Compound; Symmetry; System; Theory; Remark; Result
Mo₃Al; Pm-3n, No. 223; Nb-on-Al substitution (Nb_Al); optB86b-vdW on r²SCAN geometries; not checked against measurements; defect formation energy of dissolved Nb, chemical potentials fixed by bulk Nb and bulk Al 1.60 eV
Mo₂N; I4₁/amd, No. 141; K-on-Mo substitution (K_Mo); PBEsol on r²SCAN geometries; "not checked against measurements; the host's order may not be its lowest; the perfect host can distort, which makes this less sure"; defect formation energy of dissolved K, chemical potentials fixed by bulk K and bulk Mo 3.21 eV
Mo₃Si; Pm-3n, No. 223; Re-on-Mo substitution (Re_Mo); r²SCAN; not checked against measurements; defect formation energy of dissolved Re, chemical potentials fixed by bulk Re and bulk Mo 0.42 eV
TaN; P-6m2, No. 187; Ca-on-Ta substitution (Ca_Ta); RPBE on r²SCAN geometries; "not checked against measurements; a structure wasn't relaxed in its final electronic state"; defect formation energy of dissolved Ca, chemical potentials fixed by bulk Ca and bulk Ta 2.78 eV
TiSi2; Cmcm; Cr on Si's site, the lowest of the inequivalent sites; PBEsol on r²SCAN geometries; not checked against measurements; defect formation energy of dissolved Cr, chemical potentials fixed by bulk Cr and bulk Si 1.48 eV
ZrC; Fm-3m, No. 225; In-on-Zr substitution (In_Zr); r²SCAN; not checked against measurements; defect formation energy of dissolved In, chemical potentials fixed by bulk In and bulk Zr 5.97 eV
NbN; P-6m2, No. 187; Rh-on-Nb substitution (Rh_Nb), chemical potentials bounded by the elemental phases or spontaneous vacancy formation, competing compounds not considered; RPBE on r²SCAN geometries; not checked against measurements; "Rh impurity formation energy in the Nb-rich limit, referenced to bulk Rh 3.48 eV; Rh impurity formation energy in the N-rich limit, referenced to bulk Rh 1.57 eV"
AuAl₂; Fm-3m, No. 225; Ge-on-Au substitution (Ge_Au), chemical potentials bounded by the elemental phases or spontaneous vacancy formation, competing compounds not considered; r²SCAN; not checked against measurements; "Ge impurity formation energy in the Au-rich limit, referenced to bulk Ge 1.33 eV; Ge impurity formation energy in the Al-rich limit, referenced to bulk Ge -0.12 eV"
Ta5N6; P63/mcm; interstitial Pt; r²SCAN; "not checked against measurements; the ideal crystal is unstable in this method"; E_sol(Pt) vs. bulk Pt 5.34 eV
NbC; Fm-3m; Sn on Nb's site; RPBE on r²SCAN geometries; "not checked against measurements; the ideal crystal is unstable in this method"; defect formation energy of dissolved Sn, chemical potentials fixed by bulk Sn and bulk Nb 5.38 eV
Pd₂Si; P-62m, No. 189; Mn-on-Si substitution (Mn_Si), most favorable crystallographically distinct site; r²SCAN; not checked against measurements; defect formation energy of dissolved Mn, chemical potentials fixed by bulk Mn and bulk Si 0.85 eV
amorphous ZrSiO4; -; one Ar atom, at one cell's lowest site, centred 2.78 Å from the nearest atom of the undisturbed glass, closest contact Ar to O 2.94 Å; r²SCAN on r²SCAN+rVV10 geometries; "not checked against measurements; a learned potential made the glass"; dissolution energy (referenced to the free gas, negative if favorable) 0.16 eV
amorphous Y₂O₃ network; -; one N2 molecule, min.-energy site, 1 cell, d(center–nearest atom) = 1.41 Å in pristine glass, min. contact d(N···O) = 2.51 Å; r²SCAN on r²SCAN+rVV10 geometries; "not checked against measurements; a learned potential made the glass; bonds of the glass change; counted from a lower form of the glass"; dissolution energy (referenced to the free gas, negative if favorable) 0.59 eV
NbSi₂; P6₂22, No. 180; Pt-on-Si substitution (Pt_Si), chemical potentials bounded by the elemental phases or spontaneous vacancy formation, competing compounds not considered; r²SCAN; not checked against measurements; "Pt impurity formation energy in the Nb-rich limit, referenced to bulk Pt 0.04 eV; Pt impurity formation energy in the Si-rich limit, referenced to bulk Pt 0.84 eV"
Co atom dissolved interstitially in amorphous SnO₂; -; q = +3, EF = Eg/2 above the VBM, average of the lowest-energy sites of all cells; r²SCAN; "not checked against measurements; a learned potential made the glass"; "solution energy with bulk cobalt as the reference state -2.74 eV; insertion energy relative to an isolated Co atom -7.37 eV"
Ti₂AlN; P6₃/mmc, No. 194; bound F–vacancy pair, with the vacancy on the Ti site,, 1 Al and 2 Ti around F, counting Ti vacancy formation relative to pure Ti, F supplied by HF with loss of H₂; PBEsol on rescaled r²SCAN geometries; not checked against measurements; "solution energy E_sol excluding zero-point energy 3.27 eV; E_sol incl. r2SCAN ZPE 3.22 eV"
Ti₂AlC; P6₃/mmc, No. 194; Cr in an interstitial position (Crᵢ); r²SCAN; not checked against measurements; E_sol(Cr) vs. bulk Cr 2.00 eV
W₂C; P-31m, No. 162; Au-on-W substitution (Au_W), chemical potentials bounded by the elemental phases or spontaneous vacancy formation, competing compounds not considered; r²SCAN; not checked against measurements; "Au impurity formation energy in the W-rich limit, referenced to bulk Au 2.64 eV; Au impurity formation energy in the C-rich limit, referenced to bulk Au 2.60 eV"
W atom dissolved interstitially in amorphous LaAlO₃; -; q = +3, EF = Eg/2 above the VBM, average of the lowest-energy sites of all cells; r²SCAN+rVV10 on r²SCAN geometries; "not checked against measurements; a learned potential made the glass"; "solution energy with bulk tungsten as the reference state 1.73 eV; insertion energy relative to an isolated W atom -6.62 eV"
TiN; Fm-3m, No. 225; bound C–vacancy pair, with the vacancy on the Ti site,, C in a 1N shell, host N pushed off the lattice, vacancy formation included, source CH₄, product H₂, removed Ti as the pure element; r²SCAN+rVV10 on rescaled r²SCAN geometries; not checked against measurements; "solution energy E_sol excluding zero-point energy 8.89 eV; E_sol incl. r2SCAN ZPE 8.37 eV"
V₂N; P-31m, No. 162; Re-on-vanadium substitution (Re_V), chemical potentials bounded by the elemental phases or spontaneous vacancy formation, competing compounds not considered; r²SCAN; not checked against measurements; "Re impurity formation energy in the V-rich limit, referenced to bulk Re 1.82 eV; Re impurity formation energy in the N-rich limit, referenced to bulk Re 0.18 eV"
WN; Pm-3m; interstitial Br, most stable site, Br takes a site of N and pushes that atom out, Br next to 3 W and 7 N, host N/W displaced off the lattice sites, Br taken from HBr with release of H2; r²SCAN+rVV10 on rescaled r²SCAN geometries; "not checked against measurements; the lowest interstitial has a host atom off its site, which may take a high barrier to reach; in the undisturbed crystal it would dissolve less, bind to vacancies much more strongly and perhaps move faster; the small cell strains the interstitial, raising its energy"; "solution energy E_sol excluding zero-point energy 5.62 eV; E_sol incl. r2SCAN ZPE 5.64 eV"
Na atom dissolved interstitially in amorphous HfSiO₄; -; q = +1, EF = Eg/2 above the VBM, average of the lowest-energy sites of all cells; r²SCAN+rVV10 on r²SCAN geometries; "not checked against measurements; a learned potential made the glass; the glass settled further in some cells"; "solution energy with bulk sodium as the reference state -2.84 eV; insertion energy relative to an isolated Na atom -3.98 eV"
Ta₂N; P-31m, No. 162; bound B–vacancy pair, with the vacancy on the N site,, minimum-energy N site, B bound to 6 Ta, vacancy formation energy included, B source α-rhombohedral B, removed N relative to the element; r²SCAN+rVV10 on rescaled r²SCAN geometries; not checked against measurements; solution energy E_sol excluding zero-point energy 1.42 eV
IrAl; Pm-3m, No. 221; Ar in an interstitial position (Arᵢ), Ar dissolved from Ar gas into its most stable position, adjacent to 4 Al and 2 Ir; r²SCAN+rVV10 on rescaled r²SCAN geometries; "not checked against measurements; the real crystal is probably full of vacancies, unlike this ideal one; the small cell strains the interstitial, raising its energy"; "solution energy E_sol excluding zero-point energy 14.98 eV; E_sol incl. r2SCAN ZPE 15.04 eV"
HfC; Fm-3m; interstitial Nb; RPBE on r²SCAN geometries; not checked against measurements; E_sol(Nb) vs. bulk Nb 9.42 eV
an extra Sc atom in hydrogenated amorphous silicon carbide (SiC:H) with 42% H; -; charge +3, Fermi level at mid-gap, mean over cells' lowest sites; HSE06 on r²SCAN geometries; "not checked against measurements; the glass is a bond-switching model; charge or spin leaves the guest in some cells; the glass settled further in some cells"; insertion energy relative to an isolated Sc atom 0.61 eV
NiSi2; Fm-3m; N trapped at a vacancy of Si, N next to 3 Si and 1 Ni, including the vacancy's formation, N taken from NH3 with release of H2, removed Si referred to the pure element; r²SCAN; not checked against measurements; "solution energy E_sol excluding zero-point energy 2.56 eV; solution energy E_sol including zero-point energy 2.16 eV"
an extra Co atom in amorphous GeSe; -; charge 0, mean over cells' lowest sites; r²SCAN+rVV10 on r²SCAN geometries; "not checked against measurements; a learned potential made the glass; an electronic state is unsure"; "solution energy with bulk cobalt as the reference state -0.20 eV; insertion energy relative to an isolated Co atom -5.09 eV"
amorphous MgSiO3; -; one H2O molecule, at one cell's lowest site, centred 1.61 Å from the nearest atom of the undisturbed glass, closest contact H to O 1.29 Å; r²SCAN on r²SCAN+rVV10 geometries; "not checked against measurements; a learned potential made the glass; bonds of the glass change; for the intact gas, which may also react with the glass"; dissolution energy (referenced to the free gas, negative if favorable) -1.37 eV
RhAl; Pm-3m, No. 221; Pt-on-Rh substitution (Pt_Rh); PBEsol on r²SCAN geometries; not checked against measurements; defect formation energy of dissolved Pt, chemical potentials fixed by bulk Pt and bulk Rh 0.50 eV
Ni₂Si; Pnma, No. 62; K-on-Ni substitution (K_Ni), most stable of the symmetry-inequivalent sites, chemical-potential limits from the pure elements or the onset of spontaneous vacancies, other compounds neglected; optB86b-vdW on r²SCAN geometries; not checked against measurements; "K impurity formation energy in the Ni-rich limit, referenced to bulk K 5.80 eV; K impurity formation energy in the Si-rich limit, referenced to bulk K 5.00 eV"